Computed values

the elementary step CH3Cl* + * → CH3* + Cl* on Ni2Al3(10-11) with Al termination was studied in r2SCAN+rVV10//rev-vdW-DF2 (remark: the same calculation in rev-vdW-DF2 missed its lab check), where its activation barrier relative to the adsorbed reactant equals 0.18 eV and its transition-state energy relative to the gas-phase reactant equals -0.31 eV.
Within r²SCAN, Fe on Ga's site next to interstitial H in β-Ga2O3 [C2/m] (in its lowest form at each charge) (remark: the pair may not be bound; not checked against measurements) is found to have a trace of the relaxation volume tensor for q = +2, EF at the VBM of 2.3 Å^3 and a defect relaxation volume in charge state +2 at EF = E_CBM of 16.7 Å^3.
An ordered monolayer of the carboxylic acid C13H26O2 (R-COOH → RCOO* + ½ H2, R = dodecyl) on bare Ir(111) surface (coverage 5.24 molecules nm⁻², 1 per surface cell) was studied in BEEF-vdW on rev-vdW-DF2 geometries (remark: this kind of calculation missed its lab check; such changes were mostly too negative), where its work function shift relative to the uncoated surface equals -2.18 eV.
Within RPBE on r2SCAN geometries, Re migration by the vacancy mechanism in RhSi [Pnma] (on Rh's site, paired with a vacancy of Rh, axes b < a < c) (remark: not checked against measurements) is found to have a vacancy–solute binding energy, positive for attraction of 0.26 eV.
Mg-site Au in MgO [Fm-3m] (charge 0, spin 1/2, about D4h symmetry, nucleus: Mg with 6 O at 2.09 to 2.12 Å, 2.99 Å from the atom with the most spin, mean of 4 alike) was studied in HSE (remark: the isotropic part lacks core polarization), where its A_iso(²⁵Mg) equals 0.78 MHz and its anisotropic ²⁵Mg hyperfine coupling constant b (A∥ = a + 2b) equals -0.10 MHz.
Within transition-state theory on ωB97M-V//r2SCAN+rVV10, the ligand transfer O* + WOF4 → O-WOF3* + F*, which hands F to a top Zn atom (originally bonded to 3 O) on bare wurtzite ZnO(10-10) (1.34 nm² cell) (remark: not checked against measurements; a higher saddle may lie on the way) is found to have a log10 k (k in s⁻¹) at 150 °C, starting from the adsorbed state of 6.7, a log10 k (k in s⁻¹) at 250 °C, starting from the adsorbed state of 7.9 and a log10 k (k in s⁻¹) at 350 °C, starting from the adsorbed state of 8.7.
Within r2SCAN+rVV10, the reaction Al(CH3)2* → AlCH3* + CH3* (decomposition of an adsorbed fragment; the group's CH3 moves to a surface In atom that is three or more bonds from its site, and its Al atom bonds to a surface N atom that is two bonds from its site) at two bonded surface atoms (In-H and N-Al(CH3)2) on otherwise clean InN(10-10) (1.61 nm² cell) (remark: not checked against measurements; the initial surface has a lower form) is found to have a reaction energy (negative = exothermic) of -0.40 eV and a ΔE to the best-site product found of -0.62 eV.
Zr-site La adjacent to Zr-site Ta in baddeleyite (O2Zr) (charge -1, spin 1/2, about C1 symmetry, nucleus: La with 7 O at 2.27 to 2.46 Å, part of the defect, 3.38 Å from the atom with the most spin) was studied in HSE, where its site spin magnetisation (Voronoi-cell integration) equals 0.002 electrons and its f-projected spin magnetization within the atom's PAW sphere equals 0.001 electrons.
Si3H8(ad) → SiH3SiHSiH3(ad) + H(ad) on Ni/Si-terminated NiSi(111) precovered with CH2CHCH2 at 1.7 × 10¹⁴ cm⁻² (supercell area of 1.16 nm²) was studied in optB88-vdW//rev-vdW-DF2 (remark: not checked against measurements), where its reaction energy for separately adsorbed reactants and products equals -1.28 eV.
The reaction HCl(g) → HCl(surface, split or whole) on GaN(10-10):NH2,H (one NH2 per top Ga, one H per top N) + 4.1 HCl nm⁻² (0.99 nm² supercell) was studied in HSE06//r2SCAN+rVV10 (remark: not checked against measurements), where its coverage-averaged reaction energy, 0 → this coverage equals -1.43 eV and its average reaction energy from 2.0 per nm² to this coverage equals -1.38 eV.
A Zn atom (bonded to 4 O at 1.94 to 2.11 Å) in amorphous In-Zn oxide (In:Zn = 1:5) (defect-free, quenched sample 5) was studied in HSE06 on r2SCAN geometries (remark: such values missed their lab check; a learned potential made the glass), where its ⁶⁷Zn NQCC (C_Q) equals -19.7 MHz.
Within HSE, Pt on Si's site next to interstitial Na in diamond cubic Si [Fd-3m] (in its lowest form at each charge) (remark: the spin is unsure) is found to have a lowest principal value of the force dipole tensor at defect charge q = +1, Fermi level at the top of the valence band (positive when it dilates the crystal) of 3.2 eV, an intermediate principal value of the elastic dipole tensor (positive = expansive) for charge state +1, Fermi level at the VBM of 3.7 eV and a largest principal value of the elastic dipole tensor in charge state +1 with the Fermi level at the VBM (positive for lattice expansion) of 16.3 eV.
Within r2SCAN+rVV10, polar orthorhombic (Pca21) Hf0.5Zr0.5O2 with Al on 6.25% of the cation sites and W on 3.12% of the cation sites (stress-free, one quasi-random Zr15Hf14Al2WO64 cell, uniform polarization reversal with oxygen crossing the cation planes, through Pbcm) is found to have an average displacement of the anions with respect to the cations of 0.790 Å and an effective charge per anion over the polarization reversal path of -2.03 e.
Rh(acac)(CO)* → Rh(CO)* + acac* on Rh(100) (acac: acetylacetonate) was studied in RPBE//rev-vdW-DF2, where its activation barrier relative to the adsorbed reactant equals 0.91 eV.
the transition state of the gas-phase protolysis MgCp2 + N2H4 → Mg(NH2NH)Cp + CpH (singlet path) was studied in ωB97X-D3(BJ), where its length of the forming H–C bond equals 1.24 Å and its H–C Mayer bond order (forming bond) equals 0.65.
Within optB86b-vdW on r2SCAN geometries, C-site Zn in CTa2 [P-3m1] (remark: not checked against measurements) is found to have a solution energy of Zn relative to bulk Zn and diamond of 6.01 eV.
Hf-site In adjacent to a H interstitial defect in m-HfO2 (charge +1, spin 1/2, about C1 symmetry, nucleus: O with 2 Hf at 2.06 to 2.09 Å and 1 In at 2.07 Å, 2.72 Å from the atom with the most spin) was studied in DD-PBE0 on HSE06 geometries, where its ¹⁷O isotropic hyperfine coupling constant equals -6.44 MHz, its A_dip(¹⁷O) (A∥ = A_iso + 2A_dip) equals -5.65 MHz, its eQV_zz/h at the ¹⁷O nucleus equals -2.87 MHz and its site spin magnetisation (Voronoi-cell integration) equals 0.031 electrons.
Within PBE0-D3(BJ) on r2SCAN+rVV10 geometries, the reaction Ta-O + HCl → Ta-Cl + H-O of one molecule with one Ta-O bond in a-Ta2O5 (site selected for a low-lying product state, Ta–O distance 1.92 Å, first shell of 5 O for the attacked Ta and 2 Ta for the leaving O, Ta–O–Ta = 132°) (remark: the same calculation in r2SCAN+rVV10 missed its lab check on reaction energies; a learned potential made the glass; other bonds change too; the search is unsure in glasses with a metal; the molecule splits at another bond first; the attacked bond doesn't fully break) is found to have an overall reaction energy from the free gas molecule and guest-free glass to the product (negative if downhill) of -1.07 eV.
An ordered monolayer of the carboxylic acid C12H24O3 (R-COOH → RCOO* + ½ H2, R = 11-hydroxyundecyl) on bare Ni(111) surface (coverage 4.81 molecules nm⁻², 1 per surface cell) was studied in rev-vdW-DF2 (remark: this kind of calculation missed its lab check; such tilts were far too large), where its tail tilt angle θ from the surface normal equals 36 deg.
gaseous TiCl3(dmp) (name: trichloro(3-dimethylaminopropyl)titanium) was studied in PBE0-D3(BJ)//ωB97X-D3(BJ) (remark: not checked against measurements), where its vertical ionisation energy (VIE) equals 9.14 eV, its vertical electron affinity EA_v equals 1.46 eV, its adiabatic EA equals 1.96 eV and its anion VDE equals 2.31 eV.
Within r2SCAN+rVV10, the band of the O-H stretch of weakly hydrogen-bonded OH bonded to Si (one mode per cell) at the reacting site after the step O-Ru(C5H5)(CO)2* + H2O → O-Ru(OH)(CO)2* + CpH (earlier: RuCpEt(CO)2 binds at O-H and loses Et as C2H6) on α-cristobalite SiO2(101) with 4.9 single silanols per nm² (1.6 nm² cell) (remark: not checked against measurements; the product may have lower forms) is found to have an infrared band strength per cell for out-of-plane polarisation of 10 km/mol.
the fragmentation of adsorbed SiH3N(CH3)2 into adsorbed SiH2N(CH3)2 and one hydrogen adatom on the Si-terminated (111) face of C54 TiSi2 precovered with iodine at an areal density of 5.9 atoms/nm² (supercell area of 1.36 nm²) was studied in harmonic transition-state theory on RPBE//rev-vdW-DF2 (remark: the layer has a lower arrangement that the search missed; the saddle has no imaginary mode on a rigid slab; the surface itself rearranges; any barrier to entering the layer is left out; may be too fast, as any rise to the separated fragments isn't counted), where its log10(sr) at 300 °C, with sr the reactive sticking coefficient without blocking by the layer equals -27.2.
a regular Hf-O bond near the interface of an orthorhombic Hf0.5Zr0.5O2(100) film on amorphous Al2O3 (0.0 Å into the amorphous Al2O3 from interface 1, total charge 0, reaction: among the atoms of Hf-O + H2, a step that breaks Hf-O and H-H and forms Zr-H, Al-H and O-H) was studied in r2SCAN+rVV10 (remark: one path at one site in one model; not checked against measurements), where its energy change of the reaction (products minus reactants) equals 0.66 eV.
Within G0W0@ωB97X-D3(BJ)//ωB97X-D3(BJ), gaseous SnMe2(OH) (name: hydroxodimethyltin) (remark: not checked against measurements) is found to have an ionization energy of occupied level 13, counted from the highest, degenerate levels grouped of 16.5 eV, an ionization energy of occupied level 14, counted from the highest, degenerate levels grouped of 22.2 eV, an ionization energy of occupied level 15, counted from the highest, degenerate levels grouped of 22.5 eV and an ionization energy of occupied level 16, counted from the highest, degenerate levels grouped of 29.5 eV.
Within PBE0-D3(BJ)//ωB97X-D3(BJ), the reactant complex of the gas-phase abstraction Pt(MeCp)(CH3)3 + O → Pt(MeCp)(CH2)(CH3)2 + OH (spin triplet) (remark: not checked against measurements) is found to have a ΔH_298 with respect to the isolated reactants of -61.1 kJ mol⁻¹.
Within PBEsol + harmonic transition-state theory on rescaled r2SCAN geometries and vibrations, diffusion of interstitial Br in CW [P-6m2] (kick-out configuration with Br in place of C at the energy minimum, transport in the fastest direction, lying within the (001) plane) (remark: not checked against measurements; the small cell strains the interstitial, raising its energy; the small cell strains the saddle, raising its energy; one saddle of the network is mostly a move of host atoms, with an assumed prefactor; a lower path may have been missed; most of the impurity would be trapped at vacancies, so a measured diffusivity would be lower) is found to have a log₁₀ D (D in m²/s) at 100 °C of -87.6, a log₁₀ D (D in m²/s) at 400 °C of -51.6, a log₁₀ D (D in m²/s) at 800 °C of -35.0, an Arrhenius activation energy Ea of diffusion at 400 °C of 5.96 eV and a log₁₀ of the diffusivity prefactor in m²/s at 400 °C of -7.0.
the entrance-channel complex of the protolysis Ti(CH3)Cl3(g) + CH3CH(CH3)OH(g) → Ti(CH3CH(CH3)O)(CH3)Cl2(g) + HCl(g) (multiplicity = 1) was studied in r2SCAN-D4//ωB97X-D3(BJ) (remark: not checked against measurements), where its ΔH_298 with respect to the isolated reactants equals -49.1 kJ mol⁻¹.
the reaction Ni(iPr-dad)2(g) + 2 SiH3N(CH3)2(g) → NiSi2(s) + 2 iPr-dad(g) + 2 CH3CN(g) + 6 H2(g) (iPr-dad: 1,4-diisopropyl-1,4-diazabutadiene) was studied in ωB97M(2) with measured sublimation enthalpies and rev-vdW-DF2's formation energy of the solid (remark: the same calculation in ωB97M-V missed its lab check), where its enthalpy of reaction at 298 K equals 1.87 eV.
Within HSE06 (relaxed in HSE06), fluorine incorporated in place of oxygen in an amorphous oxide of In, Ga and Zn in the atomic ratio 1:3:6 (oxygen site, original nearest neighbors: Ga 1.93 Å, Zn 1.96 Å, Zn 1.99 Å, Zn 2.05 Å) (remark: a learned potential made the glass; not checked against measurements; one site in one model; one of its charges may have a lower form; includes a lasting rearrangement of the glass) is found to have a (1+/1-) charge transition level below the CBM of -1.05 eV.
Within DD-PBE0 on r2SCAN geometries, interstitial Co in amorphous Y2Si2O7 (defect charge 0, energetically preferred site of each cell, arithmetic mean over cells) (remark: not checked against measurements; a learned potential made the glass; the glass settled further in some cells) is found to have a solution energy referenced to the isolated Co atom of -0.43 eV.
Within r²SCAN, IrO2 [P4_2/mnm] (rutile type, tensile loading in the [110] direction, transverse and shear stresses relaxed) (remark: past the first instability in r2SCAN) is found to have a transverse strain ε_[001] under an applied tensile strain of 15% of -3.4 %, a transverse strain ε_[001] under an applied tensile strain of 16.3% of -3.5 %, a transverse strain ε_[001] under an applied tensile strain of 17.5% of -3.6 %, a transverse strain ε_[001] under an applied tensile strain of 18.8% of -3.7 % and a transverse strain ε_[001] under an applied tensile strain of 20% of -3.6 %.
Within CCSD(T)//ωB97X-D3(BJ), the gas-phase ion-pair formation e⁻ + CoCl2(SMe2) → CoCl(SMe2)⁺ + Cl⁻ + e⁻ (remark: not checked against measurements) is found to have an Eth (thermochemical, 0 K) of 7.43 eV.